Calculated properties

With PBEsol ΔSCF on r2SCAN+rVV10 geometries, we obtain for a C atom (in C4H10Al; bonded to 3 H and C; one of 2 alike) of reacted AlEt3 (split into C4H10Al (on O) and C2H5 (on Si)) on a-SiO2 with OH coverage of 4.1 nm⁻² (θ = 0.69 nm⁻²) (remark: not checked against measurements; one small patch, and a learned potential made the glass; the surface is metastable, as it has a lower form; other products may be lower) a carbon 1s core-electron binding energy shift (ΔCEBE) relative to the C site bonded to 3 H and one C in gaseous Al(C2H5)3 of -0.48 eV.